Relaxed structures from a DFT study of Zr substituting for Ti at the (113) twin boundary in C54 TiSi2

They can include metastable forms and reference structures, such as a clean host or a free molecule. Learned potentials proposed many of the starting structures, and made any amorphous part.

A slab (96 Si, 47 Ti and 1 Zr atoms), relaxed in r2SCAN with the first 20 atoms held:
144
Lattice="9.5151 0 0 3.6002 7.5218 0 0 0 40.75" pbc="T T F"
Si 5.832 3.123 18.405
Si 10.589 3.123 18.405
Si 4.633 6.003 18.535
Si 9.391 6.003 18.535
Ti 3.577 1.875 18.972
Ti 8.335 1.875 18.972
Si 1.158 0.936 19.682
Si 5.915 0.936 19.682
Ti 2.395 4.929 19.682
Ti 7.152 4.929 19.682
Si 4.847 6.037 20.796
Si 9.605 6.037 20.796
Si 2.337 2.722 20.983
Si 7.095 2.722 20.983
Si 7.171 7.128 21.169
Si 11.928 7.128 21.169
Ti 4.743 3.61 21.492
Ti 9.501 3.61 21.492
Ti 1.103 0.764 22.145
Ti 5.861 0.764 22.145
Si 3.62 1.436 6.5
Si 8.383 1.436 6.5
Si 5.986 4.772 6.722
Si 10.744 4.773 6.724
Si 1.207 0.367 7.07
Si 5.965 0.367 7.071
Ti 3.626 3.851 7.303
Ti 8.383 3.851 7.303
Si 5.993 2.651 7.944
Si 10.752 2.65 7.944
Ti 7.216 6.764 7.853
Ti 11.973 6.764 7.853
Si 4.797 5.71 8.591
Si 9.554 5.71 8.593
Si 3.582 1.588 8.892
Si 8.339 1.588 8.893
Si 2.404 4.486 9.41
Si 7.162 4.486 9.41
Ti 1.212 0.485 9.661
Ti 5.969 0.485 9.661
Ti 4.811 3.352 10.214
Ti 9.569 3.352 10.213
Si 7.216 6.819 10.403
Si 11.973 6.819 10.403
Si 2.437 2.229 11.026
Si 7.195 2.229 11.026
Si 4.76 5.722 11.156
Si 9.517 5.722 11.156
Si 4.736 1.111 11.779
Si 9.493 1.111 11.779
Ti 2.406 4.582 11.959
Ti 7.163 4.582 11.959
Ti 5.987 7.486 12.543
Ti 10.745 7.486 12.543
Si 4.802 3.428 12.765
Si 9.56 3.428 12.765
Si 3.64 6.333 13.337
Si 8.398 6.333 13.337
Si 2.361 2.324 13.533
Si 7.118 2.324 13.533
Si 5.945 5.222 14.09
Si 10.703 5.222 14.09
Ti 4.767 1.168 14.316
Ti 9.525 1.168 14.316
Ti 3.588 4.081 14.92
Ti 8.345 4.081 14.92
Si 2.417 0.013 15.095
Si 7.175 0.013 15.095
Si 5.989 2.917 15.717
Si 10.746 2.917 15.717
Si 3.559 6.45 15.858
Si 8.316 6.45 15.858
Si 3.535 1.815 16.439
Si 8.292 1.815 16.439
Ti 5.987 5.264 16.627
Ti 10.744 5.264 16.627
Ti 1.187 0.714 17.243
Ti 5.945 0.714 17.243
Si 3.605 4.074 17.487
Si 8.362 4.074 17.487
Si 7.143 7.067 18.028
Si 11.901 7.067 18.028
Si 2.36 4.874 22.314
Si 7.116 4.874 22.313
Si 3.531 1.902 22.946
Si 8.288 1.902 22.947
Si 4.796 5.929 23.193
Si 9.555 5.928 23.193
Si 5.938 3.076 23.69
Si 10.695 3.078 23.689
Ti 7.148 7.059 23.849
Ti 11.906 7.059 23.851
Ti 3.536 4.168 24.488
Ti 8.294 4.166 24.487
Si 1.133 0.722 24.681
Si 5.892 0.722 24.681
Si 5.935 5.321 25.294
Si 10.693 5.323 25.298
Si 3.586 1.816 25.454
Si 8.348 1.814 25.458
Si 3.601 6.437 26.03
Si 8.36 6.432 26.022
Ti 5.944 2.955 26.238
Ti 10.7 2.956 26.237
Ti 2.351 0.062 26.823
Ti 7.111 0.063 26.827
Si 3.536 4.118 27.024
Si 8.295 4.111 27.023
Si 4.709 1.206 27.612
Si 9.464 1.215 27.63
Si 5.954 5.23 27.77
Si 10.719 5.233 27.778
Si 2.409 2.309 28.375
Si 7.167 2.308 28.388
Ti 3.584 6.38 28.577
Ti 8.337 6.376 28.563
Ti 4.758 3.458 29.155
Ti 9.522 3.47 29.157
Si 5.94 7.512 29.384
Si 10.686 7.51 29.382
Si 2.342 4.6 29.893
Si 7.095 4.597 29.877
Si 4.787 1.068 30.128
Si 9.589 1.106 30.162
Si 4.79 5.726 30.722
Si 9.47 5.727 30.732
Ti 2.443 2.239 30.935
Ti 7.176 2.245 30.962
Ti 7.078 6.883 31.593
Si 4.846 3.412 31.695
Si 9.634 3.441 31.695
Zr 11.813 6.959 31.77
Si 2.612 4.379 32.269
Si 7.29 4.449 32.25
Si 1.147 0.543 32.383
Si 5.666 0.499 32.364
Si 3.829 1.886 33.257
Si 8.68 1.962 33.288
Ti 4.743 5.632 33.254
Ti 9.453 5.622 33.274
Ti 6.25 2.702 33.694
Ti 1.469 2.822 33.787
Si 11.802 5.403 34.292
Si 7.046 5.469 34.283

A slab (96 Si, 47 Ti and 1 Zr atoms), relaxed in r2SCAN with the first 20 atoms held:
144
Lattice="9.5151 0 0 3.6002 7.5218 0 0 0 40.75" pbc="T T F"
Si 5.832 3.123 18.405
Si 10.589 3.123 18.405
Si 4.633 6.003 18.535
Si 9.391 6.003 18.535
Ti 3.577 1.875 18.972
Ti 8.335 1.875 18.972
Si 1.158 0.936 19.682
Si 5.915 0.936 19.682
Ti 2.395 4.929 19.682
Ti 7.152 4.929 19.682
Si 4.847 6.037 20.796
Si 9.605 6.037 20.796
Si 2.337 2.722 20.983
Si 7.095 2.722 20.983
Si 7.171 7.128 21.169
Si 11.928 7.128 21.169
Ti 4.743 3.61 21.492
Ti 9.501 3.61 21.492
Ti 1.103 0.764 22.145
Ti 5.861 0.764 22.145
Si 3.62 1.437 6.5
Si 8.38 1.437 6.5
Si 5.986 4.774 6.723
Si 10.744 4.774 6.723
Si 1.207 0.368 7.071
Si 5.964 0.368 7.071
Ti 3.626 3.853 7.303
Ti 8.383 3.853 7.304
Si 5.994 2.652 7.944
Si 10.752 2.652 7.944
Ti 7.216 6.765 7.853
Ti 11.974 6.765 7.853
Si 4.798 5.711 8.592
Si 9.555 5.711 8.592
Si 3.583 1.589 8.893
Si 8.339 1.589 8.893
Si 2.404 4.487 9.41
Si 7.162 4.487 9.41
Ti 1.212 0.486 9.661
Ti 5.97 0.486 9.661
Ti 4.811 3.353 10.214
Ti 9.569 3.353 10.214
Si 7.216 6.82 10.403
Si 11.974 6.82 10.403
Si 2.438 2.23 11.026
Si 7.195 2.23 11.026
Si 4.76 5.723 11.156
Si 9.518 5.723 11.156
Si 4.736 1.112 11.779
Si 9.494 1.112 11.779
Ti 2.406 4.583 11.959
Ti 7.164 4.583 11.959
Ti 5.987 7.487 12.543
Ti 10.745 7.487 12.543
Si 4.802 3.428 12.766
Si 9.56 3.428 12.766
Si 3.641 6.334 13.337
Si 8.398 6.334 13.337
Si 2.361 2.324 13.533
Si 7.119 2.324 13.533
Si 5.945 5.223 14.09
Si 10.703 5.223 14.09
Ti 4.767 1.169 14.316
Ti 9.525 1.169 14.316
Ti 3.588 4.081 14.92
Ti 8.346 4.081 14.92
Si 2.417 0.014 15.095
Si 7.175 0.014 15.095
Si 5.989 2.917 15.717
Si 10.746 2.917 15.717
Si 3.559 6.45 15.858
Si 8.316 6.45 15.858
Si 3.535 1.816 16.439
Si 8.292 1.816 16.439
Ti 5.987 5.264 16.627
Ti 10.744 5.264 16.627
Ti 1.187 0.714 17.243
Ti 5.945 0.714 17.243
Si 3.605 4.074 17.487
Si 8.362 4.074 17.487
Si 7.143 7.067 18.029
Si 11.901 7.067 18.029
Si 2.359 4.874 22.314
Si 7.117 4.873 22.314
Si 3.53 1.902 22.946
Si 8.288 1.903 22.947
Si 4.797 5.929 23.192
Si 9.555 5.928 23.192
Si 5.938 3.076 23.69
Si 10.695 3.077 23.69
Ti 11.906 7.059 23.85
Ti 7.148 7.059 23.851
Ti 3.537 4.167 24.488
Ti 8.294 4.167 24.489
Si 1.134 0.722 24.681
Si 5.892 0.721 24.682
Si 5.935 5.322 25.295
Si 10.692 5.322 25.296
Si 3.589 1.814 25.455
Si 8.345 1.814 25.455
Si 3.602 6.433 26.024
Si 8.359 6.433 26.028
Ti 5.944 2.955 26.238
Ti 10.702 2.955 26.237
Ti 2.353 0.064 26.825
Ti 7.11 0.063 26.827
Si 3.536 4.112 27.024
Si 8.296 4.113 27.026
Si 4.707 1.21 27.617
Si 9.466 1.21 27.615
Si 5.956 5.234 27.771
Si 10.716 5.229 27.773
Si 2.407 2.307 28.387
Si 7.165 2.304 28.386
Ti 3.58 6.38 28.566
Ti 8.343 6.381 28.573
Ti 4.762 3.462 29.155
Ti 9.517 3.464 29.161
Si 5.941 7.503 29.388
Si 10.699 7.502 29.393
Si 2.341 4.603 29.883
Si 7.108 4.602 29.871
Si 4.791 1.082 30.136
Si 9.542 1.08 30.129
Si 4.756 5.736 30.709
Si 9.515 5.73 30.741
Ti 2.425 2.24 30.957
Ti 7.186 2.255 30.955
Ti 7.068 6.933 31.615
Ti 11.856 6.902 31.596
Si 4.823 3.429 31.696
Si 9.592 3.417 31.694
Si 7.226 4.49 32.248
Si 1.007 0.496 32.303
Si 5.801 0.524 32.317
Si 2.527 4.46 32.265
Si 3.895 1.836 33.243
Ti 4.719 5.649 33.225
Si 8.626 1.887 33.251
Zr 9.487 5.633 33.428
Ti 1.499 2.705 33.702
Ti 6.225 2.774 33.722
Si 6.942 5.416 34.346
Si 11.951 5.337 34.383

A slab (96 Si, 47 Ti and 1 Zr atoms), relaxed in r2SCAN with the first 20 atoms held:
144
Lattice="9.5151 0 0 3.6002 7.5218 0 0 0 40.75" pbc="T T F"
Si 5.832 3.123 18.405
Si 10.589 3.123 18.405
Si 4.633 6.003 18.535
Si 9.391 6.003 18.535
Ti 3.577 1.875 18.972
Ti 8.335 1.875 18.972
Si 1.158 0.936 19.682
Si 5.915 0.936 19.682
Ti 2.395 4.929 19.682
Ti 7.152 4.929 19.682
Si 4.847 6.037 20.796
Si 9.605 6.037 20.796
Si 2.337 2.722 20.983
Si 7.095 2.722 20.983
Si 7.171 7.128 21.169
Si 11.928 7.128 21.169
Ti 4.743 3.61 21.492
Ti 9.501 3.61 21.492
Ti 1.103 0.764 22.145
Ti 5.861 0.764 22.145
Si 8.724 1.58 6.406
Si 3.711 1.428 6.468
Si 10.662 4.694 6.586
Si 5.885 4.821 6.658
Si 5.911 0.4 7.035
Si 1.385 0.513 7.038
Ti 3.582 3.843 7.293
Ti 8.329 3.904 7.266
Zr 12.013 6.753 7.685
Ti 7.181 6.752 7.871
Si 5.993 2.699 7.962
Si 10.69 2.726 7.973
Si 9.552 5.69 8.559
Si 4.85 5.626 8.674
Si 8.313 1.663 8.816
Si 3.592 1.6 8.871
Si 2.399 4.468 9.435
Si 7.149 4.49 9.427
Ti 1.209 0.48 9.632
Ti 5.971 0.487 9.631
Ti 4.815 3.351 10.226
Ti 9.561 3.36 10.232
Si 7.218 6.821 10.41
Si 11.98 6.824 10.389
Si 2.431 2.223 11.019
Si 7.202 2.227 11.021
Si 9.524 5.728 11.148
Si 4.76 5.715 11.185
Si 4.739 1.116 11.77
Si 9.497 1.114 11.767
Ti 2.409 4.582 11.966
Ti 7.176 4.581 11.973
Ti 5.994 7.486 12.547
Ti 10.749 7.488 12.536
Si 4.809 3.426 12.773
Si 9.564 3.428 12.774
Si 3.637 6.336 13.341
Si 8.406 6.337 13.335
Si 2.366 2.322 13.531
Si 7.12 2.323 13.531
Si 5.946 5.224 14.094
Si 10.704 5.223 14.092
Ti 4.77 1.167 14.313
Ti 9.526 1.168 14.311
Ti 3.588 4.082 14.921
Ti 8.345 4.083 14.921
Si 2.418 0.014 15.096
Si 7.177 0.015 15.093
Si 5.989 2.917 15.718
Si 10.747 2.917 15.716
Si 3.562 6.451 15.86
Si 8.319 6.452 15.858
Si 3.537 1.815 16.439
Si 8.295 1.815 16.438
Ti 5.988 5.264 16.629
Ti 10.746 5.264 16.629
Ti 1.189 0.714 17.244
Ti 5.947 0.714 17.243
Si 3.605 4.074 17.487
Si 8.363 4.074 17.487
Si 7.145 7.067 18.029
Si 11.902 7.067 18.028
Si 2.359 4.874 22.313
Si 7.117 4.874 22.313
Si 3.531 1.902 22.946
Si 8.288 1.903 22.946
Si 4.798 5.929 23.193
Si 9.555 5.929 23.193
Si 5.938 3.077 23.69
Si 10.696 3.077 23.69
Ti 7.15 7.059 23.85
Ti 11.907 7.059 23.85
Ti 3.537 4.167 24.487
Ti 8.295 4.167 24.487
Si 1.136 0.722 24.681
Si 5.893 0.722 24.681
Si 5.936 5.322 25.294
Si 10.694 5.322 25.294
Si 3.591 1.814 25.456
Si 8.348 1.814 25.456
Si 3.603 6.434 26.025
Si 8.361 6.435 26.025
Ti 5.946 2.955 26.238
Ti 10.704 2.955 26.238
Ti 2.355 0.065 26.826
Ti 7.112 0.065 26.826
Si 3.539 4.114 27.023
Si 8.296 4.114 27.023
Si 4.71 1.212 27.62
Si 9.468 1.212 27.62
Si 5.958 5.233 27.771
Si 10.715 5.233 27.771
Si 2.41 2.307 28.387
Si 7.168 2.307 28.387
Ti 3.586 6.381 28.567
Ti 8.344 6.381 28.567
Ti 4.763 3.464 29.155
Ti 9.52 3.464 29.154
Si 5.948 7.506 29.391
Si 10.706 7.506 29.39
Si 2.345 4.604 29.872
Si 7.103 4.604 29.872
Si 4.795 1.083 30.144
Si 9.552 1.083 30.144
Si 4.759 5.744 30.722
Si 9.517 5.744 30.722
Ti 2.427 2.244 30.958
Ti 7.185 2.244 30.958
Ti 7.087 6.91 31.613
Ti 11.844 6.91 31.613
Si 4.838 3.435 31.694
Si 9.595 3.435 31.694
Si 2.542 4.462 32.239
Si 7.3 4.462 32.239
Si 1.03 0.503 32.33
Si 5.788 0.504 32.331
Si 3.876 1.884 33.247
Si 8.633 1.884 33.247
Ti 4.721 5.646 33.244
Ti 9.479 5.646 33.244
Ti 1.472 2.78 33.713
Ti 6.23 2.781 33.713
Si 7.049 5.505 34.253
Si 11.807 5.505 34.253

A slab (96 Si, 47 Ti and 1 Zr atoms), relaxed in r2SCAN with the first 20 atoms held:
144
Lattice="9.5151 0 0 3.6002 7.5218 0 0 0 40.75" pbc="T T F"
Si 5.832 3.123 18.405
Si 10.589 3.123 18.405
Si 4.633 6.003 18.535
Si 9.391 6.003 18.535
Ti 3.577 1.875 18.972
Ti 8.335 1.875 18.972
Si 1.158 0.936 19.682
Si 5.915 0.936 19.682
Ti 2.395 4.929 19.682
Ti 7.152 4.929 19.682
Si 4.847 6.037 20.796
Si 9.605 6.037 20.796
Si 2.337 2.722 20.983
Si 7.095 2.722 20.983
Si 7.171 7.128 21.169
Si 11.928 7.128 21.169
Ti 4.743 3.61 21.492
Ti 9.501 3.61 21.492
Ti 1.103 0.764 22.145
Ti 5.861 0.764 22.145
Zr 1.257 2.557 5.539
Si 8.385 1.432 6.463
Si 3.775 1.46 6.455
Si 10.747 4.925 6.549
Si 5.983 4.782 6.723
Si 6.014 0.37 7.031
Si 1.247 0.451 7.153
Ti 8.423 3.835 7.306
Ti 3.577 3.861 7.282
Ti 7.221 6.77 7.837
Si 5.962 2.648 7.897
Ti 11.969 6.765 7.865
Si 10.764 2.712 8.14
Si 4.798 5.669 8.617
Si 9.564 5.673 8.583
Si 3.588 1.588 8.861
Si 8.342 1.606 8.872
Si 2.409 4.503 9.437
Si 7.156 4.482 9.399
Ti 5.976 0.477 9.616
Ti 1.228 0.456 9.676
Ti 4.814 3.353 10.21
Ti 9.545 3.375 10.237
Si 7.222 6.809 10.389
Si 11.978 6.83 10.42
Si 2.436 2.232 11.033
Si 7.189 2.219 11.021
Si 4.764 5.714 11.169
Si 9.518 5.734 11.167
Si 4.741 1.105 11.759
Si 9.496 1.122 11.78
Ti 2.406 4.583 11.969
Ti 7.164 4.58 11.96
Ti 5.993 7.48 12.541
Ti 10.748 7.486 12.554
Si 4.803 3.422 12.761
Si 9.56 3.433 12.778
Si 3.643 6.335 13.342
Si 8.4 6.33 13.336
Si 2.358 2.321 13.533
Si 7.12 2.324 13.53
Si 5.944 5.219 14.09
Si 10.7 5.226 14.098
Ti 4.767 1.165 14.306
Ti 9.522 1.168 14.317
Ti 3.587 4.08 14.916
Ti 8.341 4.083 14.922
Si 2.417 0.01 15.092
Si 7.174 0.012 15.101
Si 5.986 2.914 15.719
Si 10.745 2.917 15.72
Si 3.56 6.449 15.86
Si 8.317 6.451 15.861
Si 3.535 1.813 16.436
Si 8.293 1.816 16.441
Ti 5.987 5.262 16.628
Ti 10.747 5.263 16.632
Ti 1.189 0.713 17.242
Ti 5.945 0.713 17.246
Si 3.605 4.073 17.486
Si 8.361 4.074 17.488
Si 7.145 7.066 18.026
Si 11.903 7.067 18.03
Si 2.358 4.873 22.314
Si 7.116 4.874 22.312
Si 3.531 1.902 22.949
Si 8.291 1.901 22.945
Si 4.798 5.929 23.191
Si 9.559 5.927 23.194
Si 5.937 3.077 23.687
Si 10.694 3.077 23.694
Ti 7.149 7.058 23.847
Ti 11.907 7.057 23.851
Ti 3.537 4.165 24.486
Ti 8.295 4.169 24.488
Si 1.14 0.72 24.681
Si 5.891 0.723 24.678
Si 5.936 5.324 25.293
Si 10.69 5.322 25.31
Si 3.588 1.814 25.458
Si 8.342 1.822 25.451
Si 3.605 6.43 26.023
Si 8.363 6.438 26.025
Ti 5.944 2.959 26.232
Ti 10.705 2.954 26.246
Ti 2.358 0.067 26.83
Ti 7.113 0.062 26.811
Si 3.525 4.116 27.025
Si 8.311 4.121 27.027
Si 4.712 1.212 27.626
Si 9.477 1.198 27.601
Si 5.97 5.233 27.763
Si 10.75 5.223 27.805
Si 2.394 2.309 28.412
Si 7.176 2.314 28.351
Ti 3.594 6.365 28.564
Ti 8.349 6.387 28.572
Ti 4.759 3.468 29.144
Ti 9.515 3.47 29.187
Si 7.077 0.003 29.363
Si 5.982 7.503 29.403
Si 7.105 4.63 29.877
Si 2.351 4.613 29.995
Si 9.542 1.101 30.089
Si 4.802 1.089 30.194
Si 4.788 5.711 30.725
Si 9.576 5.729 30.721
Ti 7.193 2.255 30.883
Ti 2.467 2.267 30.986
Ti 11.948 6.846 31.458
Si 4.914 3.397 31.609
Ti 7.137 6.871 31.629
Si 9.625 3.259 31.85
Si 1.097 0.494 32.188
Si 7.456 4.403 32.209
Si 5.976 0.547 32.342
Si 2.164 4.486 32.538
Si 8.28 1.374 33.131
Ti 4.595 5.644 33.244
Ti 9.43 5.707 33.27
Si 3.65 2.925 33.492
Ti 6.205 2.874 33.748
Si 11.742 6.352 34.094
Si 6.97 5.472 34.17

A slab (96 Si and 48 Ti atoms), relaxed in r2SCAN with the first 20 atoms held:
144
Lattice="9.5151 0 0 3.6002 7.5218 0 0 0 40.75" pbc="T T F"
Si 5.832 3.123 18.405
Si 10.589 3.123 18.405
Si 4.633 6.003 18.535
Si 9.391 6.003 18.535
Ti 3.577 1.875 18.972
Ti 8.335 1.875 18.972
Si 1.158 0.936 19.682
Si 5.915 0.936 19.682
Ti 2.395 4.929 19.682
Ti 7.152 4.929 19.682
Si 4.847 6.037 20.796
Si 9.605 6.037 20.796
Si 2.337 2.722 20.983
Si 7.095 2.722 20.983
Si 7.171 7.128 21.169
Si 11.928 7.128 21.169
Ti 4.743 3.61 21.492
Ti 9.501 3.61 21.492
Ti 1.103 0.764 22.145
Ti 5.861 0.764 22.145
Ti 1.264 2.596 5.709
Si 8.494 1.415 6.451
Si 3.703 1.454 6.457
Si 10.765 4.896 6.562
Si 5.984 4.77 6.737
Si 5.994 0.365 7.029
Si 1.267 0.485 7.133
Ti 8.436 3.825 7.304
Ti 3.571 3.857 7.289
Ti 7.21 6.767 7.839
Si 5.966 2.638 7.904
Ti 11.975 6.765 7.86
Si 10.761 2.719 8.166
Si 4.793 5.665 8.626
Si 9.561 5.68 8.572
Si 3.598 1.584 8.866
Si 8.328 1.613 8.862
Si 2.411 4.505 9.445
Si 7.155 4.481 9.394
Ti 5.978 0.477 9.615
Ti 1.226 0.453 9.674
Ti 4.813 3.352 10.21
Ti 9.539 3.376 10.243
Si 7.222 6.805 10.389
Si 11.977 6.833 10.418
Si 2.434 2.232 11.032
Si 7.19 2.217 11.024
Si 4.764 5.714 11.17
Si 9.518 5.737 11.164
Si 4.74 1.106 11.759
Si 9.496 1.121 11.78
Ti 2.405 4.584 11.971
Ti 7.164 4.58 11.959
Ti 5.994 7.48 12.54
Ti 10.747 7.486 12.555
Si 4.803 3.421 12.762
Si 9.561 3.433 12.781
Si 3.642 6.335 13.343
Si 8.401 6.329 13.336
Si 2.359 2.32 13.533
Si 7.12 2.324 13.531
Si 5.944 5.219 14.09
Si 10.7 5.227 14.099
Ti 4.768 1.164 14.307
Ti 9.522 1.168 14.318
Ti 3.587 4.081 14.917
Ti 8.341 4.083 14.923
Si 2.416 0.011 15.092
Si 7.174 0.013 15.102
Si 5.986 2.914 15.72
Si 10.745 2.918 15.72
Si 3.559 6.449 15.861
Si 8.317 6.451 15.861
Si 3.536 1.813 16.436
Si 8.293 1.816 16.441
Ti 5.987 5.262 16.628
Ti 10.747 5.263 16.632
Ti 1.189 0.713 17.243
Ti 5.945 0.713 17.247
Si 3.605 4.073 17.487
Si 8.361 4.075 17.488
Si 7.145 7.066 18.026
Si 11.902 7.067 18.03
Si 2.357 4.873 22.314
Si 7.116 4.874 22.312
Si 3.531 1.903 22.949
Si 8.291 1.901 22.946
Si 4.797 5.928 23.191
Si 9.558 5.927 23.194
Si 5.937 3.077 23.687
Si 10.693 3.077 23.694
Ti 7.149 7.058 23.847
Ti 11.906 7.057 23.851
Ti 3.537 4.165 24.486
Ti 8.294 4.17 24.488
Si 1.139 0.72 24.681
Si 5.891 0.723 24.679
Si 5.936 5.324 25.293
Si 10.689 5.323 25.31
Si 3.587 1.814 25.458
Si 8.341 1.822 25.451
Si 3.604 6.43 26.023
Si 8.362 6.439 26.025
Ti 5.944 2.96 26.233
Ti 10.704 2.954 26.246
Ti 2.357 0.067 26.83
Ti 7.112 0.063 26.812
Si 3.523 4.116 27.026
Si 8.31 4.122 27.028
Si 4.712 1.213 27.627
Si 9.476 1.199 27.6
Si 5.968 5.233 27.763
Si 10.748 5.223 27.805
Si 2.393 2.309 28.411
Si 7.175 2.315 28.351
Ti 3.592 6.366 28.563
Ti 8.348 6.387 28.573
Ti 4.757 3.468 29.144
Ti 9.514 3.471 29.188
Si 7.076 0.004 29.363
Si 5.98 7.503 29.403
Si 7.103 4.631 29.876
Si 2.349 4.614 29.995
Si 9.541 1.102 30.088
Si 4.802 1.089 30.197
Si 4.786 5.711 30.725
Si 9.574 5.731 30.721
Ti 7.191 2.254 30.883
Ti 2.467 2.269 30.985
Ti 11.948 6.848 31.459
Si 4.912 3.397 31.61
Ti 7.136 6.871 31.629
Si 9.623 3.259 31.853
Si 1.098 0.497 32.187
Si 7.454 4.404 32.208
Si 5.978 0.547 32.35
Si 2.16 4.489 32.54
Si 8.285 1.382 33.131
Ti 4.589 5.65 33.243
Ti 9.425 5.705 33.269
Si 3.649 2.932 33.495
Ti 6.204 2.875 33.748
Si 11.733 6.36 34.09
Si 6.965 5.473 34.168
